First-principles data

Within r2SCAN + harmonic transition-state theory, a regular As-As bond near the Al₂O₃/As-terminated GaAs(001) interface (1.0 Å into the GaAs from interface 1, the upper As-terminated (001) face of GaAs against Al2O3, total charge 0, reaction: As-As + H2 → As-H + H-As) (remark: one path at one site in one model; only H's modes are counted, with one too many at the saddle; no tunnelling; not checked against measurements) is found to have a factor by which the forward reaction is faster with hydrogen than with deuterium at 125 °C of 1.7, a factor by which the forward reaction is faster with hydrogen than with deuterium at 400 °C of 1.4, a hydrogen/deuterium rate ratio of the back reaction at 125 °C of 1.2 and a hydrogen/deuterium rate ratio of the back reaction at 400 °C of 1.1. Within r2SCAN + harmonic transition-state theory, a Si dangling bond (backed by three Si) near the interface of SiO2 on Si0.75Ge0.25(001) strained to Si (0.8 Å into the Si0.75Ge0.25 from interface 2, total charge +1, reaction: Si-H + H on an anion → bare Si + H2) (remark: one path at one site in one model; the H2 is bound to the site; the reactants have a lower arrangement; only H's modes are counted; no tunnelling; the same calculation in HSE06 missed its lab check) is found to have a factor by which the forward reaction is faster with hydrogen than with deuterium at 125 °C of 2.9 and a factor by which the forward reaction is faster with hydrogen than with deuterium at 400 °C of 2.0. Within r2SCAN + harmonic transition-state theory, V_O defect in the interface region of a-HfO₂ on a-InGaZn₄O₇ (1.0 Å into the amorphous HfO2 from interface 1, total charge +2, reaction: H in the O vacancy + H on a nearby anion → the vacancy + H2) (remark: one path at one site in one model; only H's modes are counted; no tunnelling; not checked against measurements) is found to have a factor by which the forward reaction is faster with hydrogen than with deuterium at 125 °C of 2.8 and a factor by which the forward reaction is faster with hydrogen than with deuterium at 400 °C of 2.0. Within r2SCAN + harmonic transition-state theory, a C dangling bond with three Si back bonds near the interface of SiO₂ on 4H-SiC{0001} polar faces (0.8 Å into the 4H-SiC from interface 2, the C face, (000-1), of 4H-SiC against SiO2, total charge 0, reaction: C-H + H2O → C-OH + H2) (remark: one path at one site in one model; the reactants have a lower arrangement; only H's modes are counted, with one too many at the saddle; no tunnelling; not checked against measurements) is found to have a factor by which the forward reaction is faster with hydrogen than with deuterium at 125 °C of 4.0 and a factor by which the forward reaction is faster with hydrogen than with deuterium at 400 °C of 2.0. V_O defect in the interface region of a-HfO₂ on a-In₃GaZn₂O₈ (6.0 Å into the amorphous HfO2 from interface 2, total charge +1, reaction: H in the O vacancy → the vacancy + H on a nearby anion) was studied in r2SCAN + harmonic transition-state theory (remark: one path at one site in one model; may include a change elsewhere in the stack; a lower spin state wasn't relaxed; only H's modes are counted; no tunnelling; not checked against measurements), where its factor by which the forward reaction is faster with hydrogen than with deuterium at 125 °C equals 1.6 and its factor by which the forward reaction is faster with hydrogen than with deuterium at 400 °C equals 1.5. Within r2SCAN+rVV10 + harmonic transition-state theory, a regular Al-Sn bond near the interface of amorphous Al2O3 on SnO(001) (0.7 Å into the SnO from interface 1, total charge 0, reaction: Al-Sn + H2O → Al-OH + H-Sn) (remark: one path at one site in one model; an end point may not be fully relaxed; the reactants have a lower arrangement; only H's modes are counted; no tunnelling; not checked against measurements) is found to have a factor by which the forward reaction is faster with hydrogen than with deuterium at 125 °C of 4.9 and a factor by which the forward reaction is faster with hydrogen than with deuterium at 400 °C of 2.7. Within r2SCAN + harmonic transition-state theory, a Ga dangling bond back-bonded to three N atoms near the interface of Si₃N₄ on the polar faces of Al₀.₂₅Ga₀.₇₅N (0.6 Å into the Al0.25Ga0.75N from interface 1, the metal face, (0001), of Al0.25Ga0.75N against Si3N4, total charge 0, reaction: among the atoms of Ga• + HF, a step that breaks Al-H and N-H and forms H-H) (remark: one path at one site in one model; a more direct path may be much lower; a carrier stays in the bands, so the reacting atoms have another charge; only H's modes are counted; no tunnelling; not checked against measurements) is found to have a factor by which the forward reaction is faster with hydrogen than with deuterium at 125 °C of 2.7 and a factor by which the forward reaction is faster with hydrogen than with deuterium at 400 °C of 1.9. Within r2SCAN + harmonic transition-state theory, an O vacancy near the interface of amorphous Al2O3 on amorphous SiO2 (2.6 Å into the amorphous Al2O3 from interface 1, total charge +1, reaction: H in the O vacancy → the vacancy + H on a nearby anion) (remark: one path at one site in one model; only H's modes are counted; no tunnelling; not checked against measurements) is found to have a factor by which the forward reaction is faster with hydrogen than with deuterium at 125 °C of 1.7 and a factor by which the forward reaction is faster with hydrogen than with deuterium at 400 °C of 1.6. a regular Hf-O bond near the interface of amorphous HfO2 on monolayer WS2 (2.2 Å into the amorphous HfO2 from interface 1, total charge 0, reaction: Hf-O + H2 → Hf-H + H-O) was studied in r2SCAN+rVV10 + harmonic transition-state theory (remark: one path at one site in one model; only H's modes are counted; no tunnelling; not checked against measurements), where its factor by which the forward reaction is faster with hydrogen than with deuterium at 125 °C equals 2.5, its factor by which the forward reaction is faster with hydrogen than with deuterium at 400 °C equals 2.1, its hydrogen/deuterium rate ratio of the back reaction at 125 °C equals 2.6 and its hydrogen/deuterium rate ratio of the back reaction at 400 °C equals 1.9. Within r2SCAN + harmonic transition-state theory, regular O atom near the a-SiO₂/a-InGaZnO₄ interface (model 2) (1.8 Å into the amorphous SiO2 from interface 2, total charge +1, reaction: O-H → H on another O, sought towards the channel's middle) (remark: one path at one site in one model; only H's modes are counted; no tunnelling; not checked against measurements) is found to have a factor by which the forward reaction is faster with hydrogen than with deuterium at 125 °C of 1.5 and a factor by which the forward reaction is faster with hydrogen than with deuterium at 400 °C of 1.5. Within r2SCAN + harmonic transition-state theory, an N dangling bond (backed by two Si) near the interface of Si2N2O on Si(001) (0.9 Å into the amorphous Si2N2O from interface 1, total charge 0, reaction: N-H → bare N + H in a nearby bond) (remark: one path at one site in one model; the bonds that change differ from those named; only H's modes are counted; no tunnelling; not checked against measurements) is found to have a factor by which the forward reaction is faster with hydrogen than with deuterium at 125 °C of 3.9, a factor by which the forward reaction is faster with hydrogen than with deuterium at 400 °C of 2.4, a hydrogen/deuterium rate ratio of the back reaction at 125 °C of 1.9 and a hydrogen/deuterium rate ratio of the back reaction at 400 °C of 1.6. Within r2SCAN + harmonic transition-state theory, V_O defect in the interface region of a-La₂O₃ on a-SiO₂ (0.5 Å into the amorphous La2O3 from interface 1, total charge 0, reaction: the O vacancy + H2 → 2 H on its cations) (remark: one path at one site in one model; only H's modes are counted; no tunnelling; not checked against measurements) is found to have a factor by which the forward reaction is faster with hydrogen than with deuterium at 125 °C of 3.0, a factor by which the forward reaction is faster with hydrogen than with deuterium at 400 °C of 2.3, a hydrogen/deuterium rate ratio of the back reaction at 125 °C of 1.8 and a hydrogen/deuterium rate ratio of the back reaction at 400 °C of 1.6. Within r2SCAN + harmonic transition-state theory, a regular O atom near the interface of amorphous Al2O3 on amorphous In3GaZn2O8 (3.9 Å into the amorphous In3GaZn2O8 from interface 1, total charge +1, reaction: O-H → H on another O, sought towards the channel's middle) (remark: one path at one site in one model; may include a change elsewhere in the stack; only H's modes are counted, with one too many at the saddle; no tunnelling; not checked against measurements) is found to have a factor by which the forward reaction is faster with hydrogen than with deuterium at 125 °C of 1.0 and a factor by which the forward reaction is faster with hydrogen than with deuterium at 400 °C of 1.0. a regular Zn-O bond near the interface of amorphous Al2O3 on amorphous InGa3Zn2O8 (1.6 Å into the amorphous InGa3Zn2O8 from interface 1, total charge 0, reaction: Zn-O + H2 → Zn-H + H-O) was studied in r2SCAN + harmonic transition-state theory (remark: one path at one site in one model; only H's modes are counted; no tunnelling; not checked against measurements), where its factor by which the forward reaction is faster with hydrogen than with deuterium at 125 °C equals 2.4, its factor by which the forward reaction is faster with hydrogen than with deuterium at 400 °C equals 2.1, its hydrogen/deuterium rate ratio of the back reaction at 125 °C equals 2.5 and its hydrogen/deuterium rate ratio of the back reaction at 400 °C equals 1.8. Within r2SCAN + harmonic transition-state theory, an N dangling bond (backed by three Al) near the interface of Al2O3 on Al0.25Ga0.75N(0001) (1.1 Å into the Al0.25Ga0.75N from interface 2, the N face, (000-1), of Al0.25Ga0.75N against Al2O3, total charge +1, reaction: among the atoms of N-H + H on an anion, a step that breaks N-H, Al-O and O-H and forms N-H and O-H) (remark: one path at one site in one model; a more direct path may be much lower; only H's modes are counted, with one too many at the saddle; no tunnelling; not checked against measurements) is found to have a factor by which the forward reaction is faster with hydrogen than with deuterium at 125 °C of 2.7, a factor by which the forward reaction is faster with hydrogen than with deuterium at 400 °C of 1.7, a hydrogen/deuterium rate ratio of the back reaction at 125 °C of 2.7 and a hydrogen/deuterium rate ratio of the back reaction at 400 °C of 1.7. Within r2SCAN + harmonic transition-state theory, a regular Si-O bond near the interface of HfO2/SiO2 on Si0.75Ge0.25(001) strained to Si (0.5 Å into the amorphous SiO2 from interface 1, the upper (001) face of Si0.75Ge0.25 against SiO2, total charge 0, reaction: Si-O + HF → Si-F + H-O) (remark: one path at one site in one model; only H's modes are counted, with one too many at the saddle; no tunnelling; not checked against measurements) is found to have a factor by which the forward reaction is faster with hydrogen than with deuterium at 125 °C of 2.0, a factor by which the forward reaction is faster with hydrogen than with deuterium at 400 °C of 1.5, a hydrogen/deuterium rate ratio of the back reaction at 125 °C of 2.3 and a hydrogen/deuterium rate ratio of the back reaction at 400 °C of 1.6. Within r2SCAN + harmonic transition-state theory, a Si dangling bond (backed by three O) near the interface of SiO2 on Si(111) (4.8 Å into the amorphous SiO2 from interface 2, total charge 0, reaction: Si• + H2 → Si-H + H) (remark: one path at one site in one model; only H's modes are counted; no tunnelling; the same calculation in HSE06 missed its lab check) is found to have a factor by which the forward reaction is faster with hydrogen than with deuterium at 125 °C of 5.1, a factor by which the forward reaction is faster with hydrogen than with deuterium at 400 °C of 3.0, a hydrogen/deuterium rate ratio of the back reaction at 125 °C of 2.1 and a hydrogen/deuterium rate ratio of the back reaction at 400 °C of 1.8. Within r2SCAN + harmonic transition-state theory, V_O defect in the interface region of a-HfO₂ on a-Al₂O₃ (0.1 Å into the amorphous Al2O3 from interface 1, total charge +1, reaction: H in the O vacancy → the vacancy + H on a nearby anion) (remark: one path at one site in one model; only H's modes are counted, with one too many at the saddle; no tunnelling; not checked against measurements) is found to have a factor by which the forward reaction is faster with hydrogen than with deuterium at 125 °C of 0.9, a factor by which the forward reaction is faster with hydrogen than with deuterium at 400 °C of 0.9, a hydrogen/deuterium rate ratio of the back reaction at 125 °C of 2.1 and a hydrogen/deuterium rate ratio of the back reaction at 400 °C of 1.5. an N dangling bond (backed by two Si) near the interface of Si3N4 on the polar faces of GaN (2.4 Å into the amorphous Si3N4 from interface 2, the N face, (000-1), of GaN against Si3N4, total charge +1, reaction: N-H + H on an anion → bare N + H2) was studied in r2SCAN + harmonic transition-state theory (remark: one path at one site in one model; a lower spin state wasn't relaxed; only H's modes are counted; no tunnelling; not checked against measurements), where its factor by which the forward reaction is faster with hydrogen than with deuterium at 125 °C equals 14.2, its factor by which the forward reaction is faster with hydrogen than with deuterium at 400 °C equals 4.5, its hydrogen/deuterium rate ratio of the back reaction at 125 °C equals 3.1 and its hydrogen/deuterium rate ratio of the back reaction at 400 °C equals 2.3. host-network oxygen near the interface of a-In₂O₃ covered by a-HfO₂ (3.2 Å into the amorphous HfO2 from interface 1, total charge +1, reaction: O-H → H on another O, sought towards the channel's middle) was studied in r2SCAN + harmonic transition-state theory (remark: one path at one site in one model; only H's modes are counted; no tunnelling; not checked against measurements), where its factor by which the forward reaction is faster with hydrogen than with deuterium at 125 °C equals 3.7, its factor by which the forward reaction is faster with hydrogen than with deuterium at 400 °C equals 2.4, its hydrogen/deuterium rate ratio of the back reaction at 125 °C equals 3.4 and its hydrogen/deuterium rate ratio of the back reaction at 400 °C equals 2.3. Within r2SCAN + harmonic transition-state theory, an N vacancy near the interface of Al2O3 on GaN(0001) (4.1 Å into the GaN from interface 1, the Ga face, (0001), of GaN against Al2O3, total charge +2, reaction: H in the N vacancy → the vacancy + H on a nearby anion) (remark: one path at one site in one model; only H's modes are counted; no tunnelling; not checked against measurements) is found to have a factor by which the forward reaction is faster with hydrogen than with deuterium at 125 °C of 1.2 and a factor by which the forward reaction is faster with hydrogen than with deuterium at 400 °C of 1.3. Within r2SCAN + harmonic transition-state theory, an Si2=N• dangling bond near the Si₃N₄/Si(001) interface (1.6 Å into the amorphous Si3N4 from interface 1, total charge 0, reaction: N-H → bare N + H on a nearby anion) (remark: one path at one site in one model; only H's modes are counted; no tunnelling; not checked against measurements) is found to have a factor by which the forward reaction is faster with hydrogen than with deuterium at 125 °C of 3.9, a factor by which the forward reaction is faster with hydrogen than with deuterium at 400 °C of 2.4, a hydrogen/deuterium rate ratio of the back reaction at 125 °C of 3.7 and a hydrogen/deuterium rate ratio of the back reaction at 400 °C of 2.3. Within r2SCAN + harmonic transition-state theory, a Ga dangling bond (backed by two As and one O) near the interface of Al2O3 on cation-terminated In0.5Ga0.5As(001) (0.5 Å into the In0.5Ga0.5As from interface 2, the lower cation-terminated (001) face of In0.5Ga0.5As against Al2O3, total charge 0, reaction: Ga-H → bare Ga + H in a nearby bond) (remark: one path at one site in one model; the bonds that change differ from those named; only H's modes are counted, with one too many at the saddle; no tunnelling; not checked against measurements) is found to have a factor by which the forward reaction is faster with hydrogen than with deuterium at 125 °C of 1.6 and a factor by which the forward reaction is faster with hydrogen than with deuterium at 400 °C of 1.2. Within r2SCAN + harmonic transition-state theory, a C dangling bond back-bonded to three Si atoms near the Al₂O₃/4H-SiC(0001) interface (0.9 Å into the 4H-SiC from interface 2, the C face, (000-1), of 4H-SiC against Al2O3, total charge +1, reaction: among the atoms of C-H + H in a bond of the channel, a step that breaks C-Si, C-H and Al-H and forms C-H and C-Al) (remark: one path at one site in one model; a more direct path may be much lower; the reactants have a lower arrangement; only H's modes are counted; no tunnelling; the same calculation in HSE06 missed its lab check) is found to have a factor by which the forward reaction is faster with hydrogen than with deuterium at 125 °C of 3.5 and a factor by which the forward reaction is faster with hydrogen than with deuterium at 400 °C of 2.2. regular Al–O bond near the interface between amorphous InGaZnO₄ and amorphous Al₂O₃ on top of it (0.3 Å into the amorphous InGaZnO4 from interface 1, total charge 0, reaction: among the atoms of Al-O + H2, a step that breaks In-O, Zn-O, Zn-O and H-H and forms Zn-O, Zn-H, Zn-O and O-H) was studied in r2SCAN + harmonic transition-state theory (remark: one path at one site in one model; a more direct path may be much lower; only H's modes are counted; no tunnelling; not checked against measurements), where its factor by which the forward reaction is faster with hydrogen than with deuterium at 125 °C equals 2.3, its factor by which the forward reaction is faster with hydrogen than with deuterium at 400 °C equals 2.1, its hydrogen/deuterium rate ratio of the back reaction at 125 °C equals 3.0 and its hydrogen/deuterium rate ratio of the back reaction at 400 °C equals 2.1. Within r2SCAN + harmonic transition-state theory, regular Hf–O bond near the interface between amorphous InGaZnO₄ and amorphous HfO₂ on top of it (1.5 Å into the amorphous HfO2 from interface 2, total charge 0, reaction: Hf-O + H2 → Hf-H + H-O) (remark: one path at one site in one model; more than one step, with one saddle converged; only H's modes are counted, with one too many at the saddle; no tunnelling; not checked against measurements) is found to have a factor by which the forward reaction is faster with hydrogen than with deuterium at 125 °C of 0.9, a factor by which the forward reaction is faster with hydrogen than with deuterium at 400 °C of 1.0, a hydrogen/deuterium rate ratio of the back reaction at 125 °C of 1.6 and a hydrogen/deuterium rate ratio of the back reaction at 400 °C of 1.2. Within r2SCAN + harmonic transition-state theory, a dangling bond of Si3≡Si• type near the Si(001)/HfO₂ interface (0.6 Å into the Si from interface 1, the upper (001) face of Si against HfO2, total charge +1, reaction: Si-H + H in a bond of the channel → bare Si + H2) (remark: one path at one site in one model; only H's modes are counted; no tunnelling; the same calculation in HSE06 missed its lab check) is found to have a factor by which the forward reaction is faster with hydrogen than with deuterium at 125 °C of 3.4, a factor by which the forward reaction is faster with hydrogen than with deuterium at 400 °C of 2.1, a hydrogen/deuterium rate ratio of the back reaction at 125 °C of 4.0 and a hydrogen/deuterium rate ratio of the back reaction at 400 °C of 2.7. Within r2SCAN+rVV10 + harmonic transition-state theory, an O vacancy near the interface of an amorphous HfO₂ layer on a WSe₂ monolayer (2.5 Å into the amorphous HfO2 from interface 1, total charge +1, reaction: H in the O vacancy → the vacancy + H on a nearby anion) (remark: one path at one site in one model; only H's modes are counted; no tunnelling; not checked against measurements) is found to have a factor by which the forward reaction is faster with hydrogen than with deuterium at 125 °C of 1.6, a factor by which the forward reaction is faster with hydrogen than with deuterium at 400 °C of 1.5, a hydrogen/deuterium rate ratio of the back reaction at 125 °C of 4.3 and a hydrogen/deuterium rate ratio of the back reaction at 400 °C of 2.5. an O vacancy near the interface of monoclinic HfO₂(001) on amorphous SiO₂ (6.0 Å into the amorphous SiO2 from interface 1, total charge 0, reaction: Si-Si + H2 → Si-H + H-Si) was studied in r2SCAN + harmonic transition-state theory (remark: one path at one site in one model; an end point may not be fully relaxed; the path dips below its start; the reactants have a lower arrangement; only H's modes are counted; no tunnelling; not checked against measurements), where its factor by which the forward reaction is faster with hydrogen than with deuterium at 125 °C equals 1.7 and its factor by which the forward reaction is faster with hydrogen than with deuterium at 400 °C equals 1.9. a Ge dangling bond (backed by two Ge and one O) near the interface of Al2O3 on Ge(001) (0.9 Å into the Ge from interface 1, the upper (001) face of Ge against Al2O3, total charge +1, reaction: Ge-H + H on an anion → bare Ge + H2) was studied in r2SCAN + harmonic transition-state theory (remark: one path at one site in one model; only H's modes are counted; no tunnelling; not checked against measurements), where its factor by which the forward reaction is faster with hydrogen than with deuterium at 125 °C equals 3.9 and its factor by which the forward reaction is faster with hydrogen than with deuterium at 400 °C equals 2.4. Within r2SCAN + harmonic transition-state theory, V_O defect in the interface region of a-Al₂O₃ on a-InGaZn₄O₇ (0.7 Å into the amorphous Al2O3 from interface 1, total charge +1, reaction: H in the O vacancy → the vacancy + H on a nearby anion) (remark: one path at one site in one model; only H's modes are counted; no tunnelling; not checked against measurements) is found to have a factor by which the forward reaction is faster with hydrogen than with deuterium at 125 °C of 1.9 and a factor by which the forward reaction is faster with hydrogen than with deuterium at 400 °C of 1.6. Within r2SCAN + harmonic transition-state theory, an O vacancy near the amorphous-Al₂O₃/bixbyite-In₂O₃(001) interface (5.2 Å into the amorphous Al2O3 from interface 1, total charge 0, reaction: the O vacancy + H2 → 2 H on its cations) (remark: one path at one site in one model; only H's modes are counted; no tunnelling; not checked against measurements) is found to have a factor by which the forward reaction is faster with hydrogen than with deuterium at 125 °C of 1.9, a factor by which the forward reaction is faster with hydrogen than with deuterium at 400 °C of 1.9, a hydrogen/deuterium rate ratio of the back reaction at 125 °C of 1.4 and a hydrogen/deuterium rate ratio of the back reaction at 400 °C of 1.4.